N4TiV2Zr (No. 166); LDA; density of states within about 0.4 eV of the Fermi level: 0.655 states/eV per atom